Calculated properties

r2SCAN run on non-crystalline Ga-Zn oxide of metal composition Ga:Zn = 2:1, Ga atom (with a share of the trapped electrons; neighbours O at 1.84, 1.93 and 1.99 Å; nearest metal Ga at 2.61 Å; 1.45 Å from the defect) at an O vacancy (charge 0; the missing O was bonded to 3 Ga; nearest metals Ga at 1.4 Å, Ga at 1.6 Å, Ga at 2.3 Å, Ga at 3.4 Å and Zn at 3.4 Å) (remark: a learned potential made the glass) finished: increase in s-electron count within the atomic sphere relative to the same atom without the defect = 0.10
r2SCAN run on a-InGaZnO (In:Ga:Zn = 1:3:6), Ga atom (with a share of the trapped electrons; neighbours O at 1.82, 1.85 and 1.91 Å; nearest metal Zn at 2.59 Å; 1.65 Å from the defect) at an O vacancy (charge 0; the missing O was bonded to 2 Ga and 2 Zn; nearest metals Ga at 1.4 Å, Ga at 1.6 Å, Zn at 2.1 Å, Zn at 2.5 Å and Zn at 3.3 Å) (remark: a learned potential made the glass) finished: increase in s-electron count within the atomic sphere relative to the same atom without the defect = 0.06
r2SCAN run on a-InGaZnO (In:Ga:Zn = 5:1:6), In atom (with a share of the trapped electrons; neighbours O at 2.10, 2.16 and 2.23 Å; nearest metal Zn at 2.56 Å; 3.57 Å from the defect) at interstitial H (charge -1; as a hydroxyl; nearest metals In at 2.2 Å, Zn at 2.4 Å, Zn at 2.5 Å, In at 2.5 Å and In at 2.9 Å) (remark: a learned potential made the glass; metals trap two of the electrons, and in HSE06 such forms are almost never as stable as charge +1; includes a lasting rearrangement of the glass) finished: increase in s-electron count within the atomic sphere relative to the same atom without the defect = 0.17
r2SCAN run on a-InGaZnO (In:Ga:Zn = 2:1:1), In atom (with a share of the trapped electrons; neighbours O at 2.11, 2.13 and 2.31 Å; nearest metal In at 2.95 Å; 3.27 Å from the defect) at interstitial H (charge -1; as a hydroxyl; nearest metals In at 2.4 Å, In at 2.6 Å, Zn at 2.6 Å, In at 2.6 Å and In at 3.3 Å) (remark: a learned potential made the glass; it may ionize in a larger cell; metals trap two of the electrons, and in HSE06 such forms are almost never as stable as charge +1) finished: increase in s-electron count within the atomic sphere relative to the same atom without the defect = 0.21
r2SCAN run on melt-quenched amorphous InGaZnO4 (quench rate 270 K/ps), In atom (with a share of the trapped electrons; neighbours O at 2.05, 2.21, 2.23, 2.26 and 2.39 Å; nearest metal In at 2.83 Å; 3.67 Å from the defect) at interstitial H (charge -1; as a hydroxyl; nearest metals Ga at 2.5 Å, In at 2.7 Å, Zn at 3.0 Å, In at 3.4 Å and In at 3.5 Å) (remark: a learned potential made the glass; it may ionize in a larger cell; metals trap two of the electrons, and in HSE06 such forms are almost never as stable as charge +1) finished: increase in s-electron count within the atomic sphere relative to the same atom without the defect = 0.08
r2SCAN run on a-InGaZnO (In:Ga:Zn = 4:2:3), Ga atom (with a share of the trapped electrons; neighbours O at 1.86, 1.90 and 1.94 Å; nearest metal In at 2.76 Å; 3.07 Å from the defect) at interstitial H (charge -1; as a hydroxyl; nearest metals Zn at 2.7 Å, Ga at 2.7 Å, Zn at 2.7 Å, In at 2.8 Å and In at 3.0 Å) (remark: a learned potential made the glass; metals trap two of the electrons, and in HSE06 such forms are almost never as stable as charge +1; includes a lasting rearrangement of the glass) finished: increase in s-electron count within the atomic sphere relative to the same atom without the defect = 0.09
r2SCAN run on a-InGaZnO (In:Ga:Zn = 2:3:1), Ga atom (with a share of the trapped electrons; neighbours O at 1.87, 1.88 and 1.99 Å; nearest metal Ga at 2.65 Å; 2.61 Å from the defect) at an O vacancy holding one H (charge -1; as H on metal; the missing O was bonded to 1 In and 2 Ga; nearest metals Ga at 2.0 Å, In at 2.1 Å, Ga at 2.2 Å, Ga at 2.6 Å and Ga at 3.4 Å) (remark: a learned potential made the glass; it may ionize in a larger cell; metals trap two of the electrons, and in HSE06 such forms are almost never as stable as charge +1) finished: increase in s-electron count within the atomic sphere relative to the same atom without the defect = 0.17
r2SCAN run on amorphous In-Ga oxide (In:Ga = 1:1), Ga atom (with a share of the trapped electrons; neighbours O at 1.84, 1.94 and 2.07 Å; nearest metal Ga at 2.45 Å; 1.44 Å from the defect) at an O vacancy (charge 0; the missing O was bonded to 1 In and 2 Ga; nearest metals Ga at 1.4 Å, Ga at 1.6 Å, In at 2.6 Å, In at 3.8 Å and In at 3.9 Å) (remark: a learned potential made the glass) finished: increase in s-electron count within the atomic sphere relative to the same atom without the defect = 0.15
r2SCAN run on amorphous Ga2O3, Ga atom (with a share of the trapped electrons; neighbours O at 1.95, 1.95, 2.04 and 2.05 Å; nearest metal Ga at 2.42 Å; 2.61 Å from the defect) at interstitial H (charge -1; as a hydroxyl; nearest metals Ga at 2.6 Å, Ga at 2.6 Å, Ga at 2.8 Å, Ga at 2.9 Å and Ga at 3.1 Å) (remark: a learned potential made the glass; metals trap two of the electrons, and in HSE06 such forms are almost never as stable as charge +1; includes a lasting rearrangement of the glass) finished: increase in s-electron count within the atomic sphere relative to the same atom without the defect = 0.10
r2SCAN run on non-crystalline In-Ga oxide of metal composition In:Ga = 3:1, Ga atom (with a share of the trapped electrons; neighbours O at 1.87, 2.00, 2.04 and 2.08 Å; nearest metal In at 2.64 Å; 1.99 Å from the defect) at an O vacancy (charge 0; the missing O was bonded to 1 In and 2 Ga; nearest metals Ga at 2.0 Å, In at 2.0 Å, Ga at 2.7 Å, Ga at 3.2 Å and In at 3.5 Å) (remark: a learned potential made the glass) finished: increase in s-electron count within the atomic sphere relative to the same atom without the defect = 0.07
r2SCAN run on a-InGaZnO (In:Ga:Zn = 10:1:1), In atom (with a share of the trapped electrons; neighbours O at 2.07, 2.16, 2.25 and 2.55 Å; nearest metal Ga at 2.57 Å; 5.26 Å from the defect) at interstitial H (charge -1; as a hydroxyl; nearest metals In at 2.6 Å, Ga at 2.7 Å, In at 2.7 Å, In at 3.1 Å and Zn at 3.2 Å) (remark: a learned potential made the glass; metals trap two of the electrons, and in HSE06 such forms are almost never as stable as charge +1; includes a lasting rearrangement of the glass) finished: increase in s-electron count within the atomic sphere relative to the same atom without the defect = 0.13
r2SCAN run on a-InGaZnO (In:Ga:Zn = 1:4:1), Ga atom (with a share of the trapped electrons; neighbours O at 1.89, 1.90 and 1.93 Å; nearest metal In at 2.61 Å; 1.55 Å from the defect) at an O vacancy (charge 0; the missing O was bonded to 1 In and 2 Ga; nearest metals In at 1.1 Å, Ga at 1.5 Å, Ga at 3.2 Å, Ga at 3.3 Å and Ga at 3.4 Å) (remark: a learned potential made the glass; includes a lasting rearrangement of the glass) finished: increase in s-electron count within the atomic sphere relative to the same atom without the defect = 0.10
r2SCAN run on a-InGaZnO (In:Ga:Zn = 2:2:1), In atom (with a share of the trapped electrons; neighbours O at 2.20, 2.21, 2.24 and 2.25 Å; nearest metal In at 2.85 Å; 3.6 Å from the defect) at interstitial H (charge -1; as a hydroxyl; nearest metals Ga at 2.4 Å, In at 2.6 Å, In at 2.6 Å, In at 2.6 Å and In at 2.9 Å) (remark: a learned potential made the glass; it may ionize in a larger cell; metals trap two of the electrons, and in HSE06 such forms are almost never as stable as charge +1) finished: increase in s-electron count within the atomic sphere relative to the same atom without the defect = 0.11
r2SCAN run on a-InGaZnO (In:Ga:Zn = 1:1:2), In atom (with a share of the trapped electrons; neighbours O at 2.16, 2.23, 2.34 and 2.62 Å; nearest metal Zn at 2.73 Å; 3.13 Å from the defect) at interstitial H (charge -1; as a hydroxyl; nearest metals Zn at 2.4 Å, Ga at 2.6 Å, Ga at 2.7 Å, Zn at 3.0 Å and Ga at 3.0 Å) (remark: a learned potential made the glass; metals trap two of the electrons, and in HSE06 such forms are almost never as stable as charge +1) finished: increase in s-electron count within the atomic sphere relative to the same atom without the defect = 0.23
r2SCAN run on amorphous In-Ga-Zn oxide (In:Ga:Zn = 1:1:4), Ga atom (with a share of the trapped electrons; neighbours O at 2.01, 2.03 and 2.05 Å; nearest metal Zn at 2.62 Å; 1.45 Å from the defect) at an O vacancy (charge 0; the missing O was bonded to 1 In, 1 Ga and 1 Zn; nearest metals Ga at 1.4 Å, Zn at 1.5 Å, In at 2.8 Å, Ga at 3.3 Å and Zn at 3.5 Å) (remark: a learned potential made the glass) finished: increase in s-electron count within the atomic sphere relative to the same atom without the defect = 0.16
r2SCAN run on non-crystalline Ga-Zn oxide of metal composition Ga:Zn = 5:1, Ga atom (with a share of the trapped electrons; neighbours O at 1.88, 1.90 and 1.91 Å; nearest metal Ga at 2.44 Å; 1.65 Å from the defect) at an O vacancy (charge 0; the missing O was bonded to 3 Ga; nearest metals Ga at 1.5 Å, Ga at 1.6 Å, Ga at 2.2 Å, Ga at 3.4 Å and Ga at 3.7 Å) (remark: a learned potential made the glass) finished: increase in s-electron count within the atomic sphere relative to the same atom without the defect = 0.11
r2SCAN run on amorphous In-Zn oxide (In:Zn = 1:3), In atom (with a share of the trapped electrons; neighbours O at 2.20, 2.28, 2.29 and 2.31 Å; nearest metal Zn at 2.73 Å; 1.7 Å from the defect) at an O vacancy holding one H (charge -1; as H on metal; the missing O was bonded to 3 In and 1 Zn; nearest metals In at 1.7 Å, Zn at 2.0 Å, Zn at 2.2 Å, Zn at 2.7 Å and Zn at 3.0 Å) (remark: a learned potential made the glass; it may ionize in a larger cell; metals trap two of the electrons, and in HSE06 such forms are almost never as stable as charge +1) finished: increase in s-electron count within the atomic sphere relative to the same atom without the defect = 0.21
r2SCAN run on amorphous Ga-Zn oxide (Ga:Zn = 1:5), Ga atom (with a share of the trapped electrons; neighbours O at 1.84, 1.89 and 1.96 Å; nearest metal Zn at 2.35 Å; 3.86 Å from the defect) at interstitial H (charge -1; as a hydroxyl; nearest metals Zn at 2.4 Å, Zn at 2.4 Å, Zn at 2.4 Å, Ga at 2.9 Å and Zn at 2.9 Å) (remark: a learned potential made the glass; metals trap two of the electrons, and in HSE06 such forms are almost never as stable as charge +1) finished: increase in s-electron count within the atomic sphere relative to the same atom without the defect = 0.10
r2SCAN run on a-InGaZnO (In:Ga:Zn = 4:1:1), In atom (with a share of the trapped electrons; neighbours O at 2.17, 2.24, 2.39 and 2.42 Å; nearest metal In at 3.04 Å; 3.83 Å from the defect) at interstitial H (charge -1; as a hydroxyl; nearest metals Ga at 2.4 Å, In at 2.6 Å, In at 2.7 Å, In at 2.8 Å and In at 3.2 Å) (remark: a learned potential made the glass; metals trap two of the electrons, and in HSE06 such forms are almost never as stable as charge +1; includes a lasting rearrangement of the glass) finished: increase in s-electron count within the atomic sphere relative to the same atom without the defect = 0.17
r2SCAN run on a-InGaZnO (In:Ga:Zn = 3:2:1), In atom (with a share of the trapped electrons; neighbours O at 2.04, 2.18, 2.19 and 2.50 Å; nearest metal Ga at 2.94 Å; 4.62 Å from the defect) at an O vacancy holding one H (charge -1; as H on metal; the missing O was bonded to 2 In and 2 Ga; nearest metals In at 2.0 Å, In at 2.3 Å, Ga at 2.3 Å, Ga at 2.3 Å and In at 2.9 Å) (remark: a learned potential made the glass; it may ionize in a larger cell; metals trap two of the electrons, and in HSE06 such forms are almost never as stable as charge +1) finished: increase in s-electron count within the atomic sphere relative to the same atom without the defect = 0.12
r2SCAN run on a-InGaZnO (In:Ga:Zn = 3:1:1), In atom (with a share of the trapped electrons; neighbours O at 2.24, 2.31, 2.34, 2.36 and 2.47 Å; nearest metal Zn at 3.04 Å; 3.02 Å from the defect) at interstitial H (charge -1; as a hydroxyl; nearest metals In at 2.7 Å, In at 2.7 Å, In at 3.0 Å, In at 3.3 Å and In at 3.5 Å) (remark: a learned potential made the glass; it may ionize in a larger cell; metals trap two of the electrons, and in HSE06 such forms are almost never as stable as charge +1) finished: increase in s-electron count within the atomic sphere relative to the same atom without the defect = 0.18
r2SCAN run on a-InGaZnO (In:Ga:Zn = 1:3:2), Ga atom (with a share of the trapped electrons; neighbours O at 1.84, 1.85 and 1.92 Å; nearest metal Ga at 2.51 Å; 1.55 Å from the defect) at an O vacancy (charge 0; the missing O was bonded to 1 In and 3 Ga; nearest metals Ga at 1.4 Å, Ga at 1.5 Å, Ga at 2.4 Å, In at 2.4 Å and Ga at 3.2 Å) (remark: a learned potential made the glass) finished: increase in s-electron count within the atomic sphere relative to the same atom without the defect = 0.07
r2SCAN run on non-crystalline In-Zn oxide of metal composition In:Zn = 1:1, In atom (with a share of the trapped electrons; neighbours O at 2.12, 2.15, 2.20 and 2.33 Å; nearest metal In at 2.95 Å; 5.94 Å from the defect) at interstitial H (charge -1; as a hydroxyl; nearest metals Zn at 2.2 Å, Zn at 2.4 Å, In at 2.6 Å, In at 2.6 Å and In at 2.7 Å) (remark: a learned potential made the glass; metals trap two of the electrons, and in HSE06 such forms are almost never as stable as charge +1; includes a lasting rearrangement of the glass) finished: increase in s-electron count within the atomic sphere relative to the same atom without the defect = 0.07
r2SCAN run on amorphous In-Ga-Zn oxide (In:Ga:Zn = 1:2:1), Ga atom (with a share of the trapped electrons; neighbours O at 1.90, 1.96 and 2.08 Å; nearest metal Zn at 2.38 Å; 4.02 Å from the defect) at an O vacancy holding one H (charge -1; as H on metal; the missing O was bonded to 1 In, 2 Ga and 1 Zn; nearest metals Zn at 1.8 Å, In at 2.2 Å, Ga at 2.4 Å, Ga at 3.1 Å and Zn at 3.4 Å) (remark: a learned potential made the glass; it may ionize in a larger cell; metals trap two of the electrons, and in HSE06 such forms are almost never as stable as charge +1) finished: increase in s-electron count within the atomic sphere relative to the same atom without the defect = 0.21
r2SCAN run on a-InGaZnO (In:Ga:Zn = 2:1:2), Zn atom (with a share of the trapped electrons; neighbours O at 1.94, 1.99 and 2.17 Å; nearest metal In at 2.54 Å; 3.84 Å from the defect) at interstitial H (charge -1; as a hydroxyl; nearest metals Zn at 2.4 Å, In at 2.5 Å, Zn at 2.7 Å, Zn at 2.7 Å and In at 2.9 Å) (remark: a learned potential made the glass; metals trap two of the electrons, and in HSE06 such forms are almost never as stable as charge +1; includes a lasting rearrangement of the glass) finished: increase in s-electron count within the atomic sphere relative to the same atom without the defect = 0.07
r2SCAN run on a-InGaZnO (In:Ga:Zn = 3:1:2), In atom (with a share of the trapped electrons; neighbours O at 2.16, 2.16, 2.21, 2.29 and 2.29 Å; nearest metal In at 2.96 Å; 1.89 Å from the defect) at an O vacancy (charge 0; the missing O was bonded to 2 In and 1 Ga; nearest metals In at 1.7 Å, In at 1.9 Å, Ga at 2.3 Å, In at 3.3 Å and In at 3.7 Å) (remark: a learned potential made the glass; it may ionize in a larger cell) finished: increase in s-electron count within the atomic sphere relative to the same atom without the defect = 0.07
r2SCAN run on non-crystalline In-Ga oxide of metal composition In:Ga = 1:2, Ga atom (with a share of the trapped electrons; neighbours O at 1.86, 1.96, 2.01 and 2.14 Å; nearest metal In at 2.91 Å; 1.93 Å from the defect) at an O vacancy (charge 0; the missing O was bonded to 1 In and 3 Ga; nearest metals In at 1.8 Å, Ga at 1.9 Å, Ga at 2.3 Å, Ga at 2.3 Å and Ga at 3.2 Å) (remark: a learned potential made the glass) finished: increase in s-electron count within the atomic sphere relative to the same atom without the defect = 0.05